Computed values

We ran harmonic transition-state theory on RPBE//rev-vdW-DF2 on the reaction Si2Cl6* → 2 SiCl3* on Si-terminated C49-TiSi2(021) (axes a < c < b) (remark: only an estimate, as no saddle converged; further bonds break past the saddle; the reactant is unbound in this method, so this means little) and found that its log10 k_fwd (s⁻¹) at 200 °C is -2.2, its log10 k_fwd (s⁻¹) at 300 °C is 0.3 and its log10 k_fwd (s⁻¹) at 400 °C is 2.0.
We ran harmonic transition-state theory on r2SCAN+rVV10//rev-vdW-DF2 on Ir(CO)₄* dissociation into Ir(CO)₃* and CO* on Ir(111) (remark: the same calculation in rev-vdW-DF2 missed its lab check on barriers; a ligand is bound by another atom than usual) and found that its log10 k_fwd (s⁻¹) at 200 °C is 12.1, its log10 k_fwd (s⁻¹) at 300 °C is 12.3 and its log10 k_fwd (s⁻¹) at 400 °C is 12.4.
When the reaction SiClI2* → SiClI* + I* on Si-terminated NiSi2(111) is calculated with harmonic transition-state theory on rev-vdW-DF2 (remark: this method missed its lab check on barriers), the log10 k_fwd (s⁻¹) at 200 °C is 7.5, the log10 k_fwd (s⁻¹) at 300 °C is 8.4, the log10 k_fwd (s⁻¹) at 400 °C is 9.1 and the log10(k_rev/s⁻¹) at 300 °C, per site at unit coverages is 7.3.
We ran harmonic transition-state theory on optB88-vdW//rev-vdW-DF2 on the splitting of surface-bound BN into adsorbed boron and nitrogen atoms on Al/Ni-terminated NiAl(110) (remark: the same calculation in rev-vdW-DF2 missed its lab check on barriers) and found that its log10 k_fwd (s⁻¹) at 200 °C is -5.5, its log10 k_fwd (s⁻¹) at 300 °C is -2.2, its log10 k_fwd (s⁻¹) at 400 °C is 0.1 and its log10(k_rev/s⁻¹) at 300 °C, per site at unit coverages is 3.8.